DFT results

Compound  Space group  System  Functional  Remark  Result
surface-hydroxylated (0001) α-Al$_2$O$_3$ (areal density of bridging OH = 15.3 nm⁻²)  -  B atom (in B2H5; bonded to 3 H and B, and to O of the surface) of the adsorbed product of the step O-H* + B2H6 → O-B2H5* + H2, coverage 0.73 per nm²  r²SCAN on r²SCAN+rVV10 geometries  the product may have lower forms  Bader charge of B (ground state) 2.05 e; Bader charge of B (with the core hole, counting its charge) 0.79 e; adsorbate's gain of Bader electrons with the core hole (which overstates the charge transfer) 0.51
pristine Rh(111)  -  B atom (bonded to 3 C, and to 3 Rh of the surface) of intact adsorbed BMe3, coverage 1.01 per nm²  r²SCAN on r²SCAN+rVV10 geometries  -  Bader charge of B (ground state) 1.78 e; Bader charge of B (with the core hole, counting its charge) 0.01 e; adsorbate's gain of Bader electrons with the core hole (which overstates the charge transfer) 0.90
magnesium oxide  -  magnesium-site boron, charge -1, atom: B with 1 O at 1.36 Å, part of the defect  r²SCAN  -  Bader charge of B (ground state) 0.81 e
4H-silicon carbide  P6$_3$mc  boron-boron pair ($\mathrm{B_{Si}}$–$\mathrm{B_{Si}}$), 4H polytype, charge 0, on the Si site with 4 C at 1.89 to 1.90 Å, atom: B with 4 C at 1.60 to 1.98 Å, part of the defect  r²SCAN  -  Bader charge of B (ground state) 1.71 e
Ti$_2$AlC  P6$_3$/mmc  bound B–vacancy pair, with the vacancy on the Ti site,, B next to 3 C  r²SCAN  -  Bader charge of B 1.51 e; Bader volume of B 4.5 Å³
RhSi  Pnma  B migration by the interstitial mechanism, at the highest saddle for diffusion along [100], B next to 2 Rh and 2 Si  r²SCAN  -  Bader charge of B -0.27 e; Bader volume of B 8.0 Å³
indium nitride  P6$_3$mc  B_In at the (0001) I1 stacking fault, charge 0  r²SCAN  -  Bader charge of B (on the site nearest the fault plane) 2.15 e; distance from B to its nearest atom (on the site nearest the fault plane) 1.674 Å; Bader charge of B (far from the fault) 2.22 e; distance from B to its nearest atom (far from the fault) 1.545 Å; relaxation volume (far from the fault) -18.8 Å³
B_i in amorphous Ti$_{42}$C$_{17}$N$_{41}$  -  relaxed from the largest voids, mean over sites  r²SCAN  a learned potential made the glass  Bader charge of B (at rest) 1.96 e; Bader volume of B (at rest) 3.2 Å³; magnetic moment of B (at rest) 0.0 μB; distance from B to its nearest atom (at rest) 1.46 Å
α-cristobalite SiO$_2$ (101) with silanol number α$_{OH}$ = 4.9 nm⁻² (single silanols)  -  B atom (in BClHO; bonded to O and Cl, and to O of the surface) of the adsorbed product of the step O-BCl2* + H2O → O-BCl(OH)* + HCl (earlier: BCl3 binds at O-H and loses Cl as HCl), coverage 0.61 per nm²  r²SCAN on r²SCAN+rVV10 geometries  the product may have lower forms  Bader charge of B (ground state) 2.29 e; Bader charge of B (with the core hole, counting its charge) 1.71 e; adsorbate's gain of Bader electrons with the core hole (which overstates the charge transfer) 0.45
pristine Mo(110)  -  B atom (in BCl2; bonded to 2 Cl, and to 3 Mo of the surface) of the adsorbed product of the step BCl3 → BCl2* + Cl*, coverage 0.89 per nm²  r²SCAN on r²SCAN+rVV10 geometries  the product may have lower forms  Bader charge of B (ground state) 0.49 e; Bader charge of B (with the core hole, counting its charge) -0.43 e; adsorbate's gain of Bader electrons with the core hole (which overstates the charge transfer) 1.18
Ru(0001), with a quarter layer of O in hcp hollows (2×2)  -  B atom (bonded to 3 F, and to O of the surface) of intact adsorbed BF3, coverage 0.99 per nm²  r²SCAN on r²SCAN+rVV10 geometries  -  Bader charge of B (ground state) 2.45 e; Bader charge of B (with the core hole, counting its charge) 2.24 e; adsorbate's gain of Bader electrons with the core hole (which overstates the charge transfer) 0.60
bare RuAl(110)  -  B atom (bonded to 4 H and B) of intact adsorbed B2H6, coverage 1.00 per nm²  r²SCAN on r²SCAN+rVV10 geometries  at best metastable, as a reacted form is lower  Bader charge of B (ground state) 1.79 e
titanium carbide  Fm$\bar{3}$m  boron interstitial, most stable site, B next to 4 C and 4 Ti  r²SCAN  -  Bader charge of B 1.00 e; Bader volume of B 3.7 Å³
pristine W(110)  -  B atom (bonded to 4 H and B, and to 2 W of the surface) of intact adsorbed B2H6, coverage 0.88 per nm²  r²SCAN on r²SCAN+rVV10 geometries  partly dissociated, with a bond stretched by over 18%; at best metastable, as a reacted form is lower  Bader charge of B (ground state) 0.86 e; Bader charge of B (with the core hole, counting its charge) -0.44 e; adsorbate's gain of Bader electrons with the core hole (which overstates the charge transfer) 1.00
CoSi$_2$(111) (bare, Si-Co-Si termination)  -  B atom (bonded to 3 Cl, and to Co of the surface) of intact adsorbed BCl3, coverage 0.91 per nm²  r²SCAN on r²SCAN+rVV10 geometries  at best metastable, as a reacted form is lower  Bader charge of B (ground state) 1.18 e; Bader charge of B (with the core hole, counting its charge) 0.11 e; adsorbate's gain of Bader electrons with the core hole (which overstates the charge transfer) 0.94
TiSi2  Fddd  B migration by the interstitial mechanism, at the highest saddle for diffusion in three dimensions, B next to 4 Si and 1 Ti, host Si displaced off the lattice sites  r²SCAN  -  Bader charge of B -1.55 e; Bader volume of B 12.3 Å³